At the PBEsol level, orthorhombic CaO₃Ti (under uniaxial strain of +0.5% in the [001] direction) shows a strain energy of 0.187 meV atom⁻¹ and a uniaxial stress σ (positive in tension) of 1.223 GPa.
At the CHGNet 0.3.0 (machine-learned potential) level, zinc-blende ZnS (space group F-43m) (+0.5% biaxial strain in the (001) plane) shows a strain energy of 0.139 meV atom⁻¹ and an average in-plane stress (tensile positive) of 0.287 GPa.
At the LDA level, chalcopyrite ZnGeAs2 (space group I-42d) (+0.5% uniaxial strain along [001]) shows a strain energy of 0.134 meV atom⁻¹ and a uniaxial stress σ (positive in tension) of 0.387 GPa.
According to MACE-MPA-0 (machine-learned potential), Co₃Cu₃NbTa (space group P-6m2) (ε_biax = -1.2% in the (11-20) plane) has a strain energy of 3.684 meV atom⁻¹ and an average in-plane stress (tensile positive) of -3.900 GPa.
At the PET-OMat-S (machine-learned potential) level, Al₃IrRh₂ (space group C2/m) (ε_biax = -1.2% in the (001) plane) shows a strain energy of 4.721 meV atom⁻¹ and an average in-plane stress (tensile positive) of -4.777 GPa.
According to PBE, HfZrO4 (space group Cmmm) (+3% uniaxial strain along [001]) has a strain energy of 12.11 meV atom⁻¹ and a uniaxial stress σ (positive in tension) of 10.03 GPa.
At the SevenNet-0 (machine-learned potential) level, Ni₃Sb₂Sn₂ (space group Cm) (ε_biax = +2% in the (001) plane) shows a strain energy of 3.282 meV atom⁻¹ and an average in-plane stress (tensile positive) of 1.466 GPa.
At the PBEsol level, AlLaO₆PbTi (space group F-43m) (under uniaxial strain of +1% in the [001] direction) shows a strain energy of 0.758 meV atom⁻¹ and a uniaxial stress σ (positive in tension) of 2.282 GPa.